Computed values

Tl2PdCl3F (Amm2) | r²SCAN+rVV10, averaged at 300 K | mean hole mass: 0.64 mₑ